Calculated properties

## Y3IrGa3Ge2 in P-62m, 193Ir Mössbauer spectrum
DFT (r2SCAN) results
Mössbauer quadrupole splitting of iridium: 0.82 mm/s
V$_{zz}$ at the Ir nucleus: 5.30 ×10²¹ V/m²
EFG asymmetry (Ir): 0.00

## TiIrIn in C2/m, 193Ir Mössbauer spectrum
DFT (r2SCAN) results
Mössbauer quadrupole splitting of iridium: -4.75 mm/s
V$_{zz}$ at the Ir nucleus: -30.6 ×10²¹ V/m²
EFG asymmetry (Ir): 0.18

## Ti4CuAuN2 in P-6m2, 197Au Mössbauer spectrum
DFT (r2SCAN) results
Mössbauer quadrupole splitting of gold: -3.67 mm/s
V$_{zz}$ at the Au nucleus: -34.6 ×10²¹ V/m²
EFG asymmetry (Au): 0.00

## Hf$_{3}$Ru$_{2}$Au in No. 123, 197Au Mössbauer spectrum
DFT (r2SCAN) results
Mössbauer quadrupole splitting of gold: 0.15 mm/s
V$_{zz}$ at the Au nucleus: 1.44 ×10²¹ V/m²
EFG asymmetry (Au): 0.00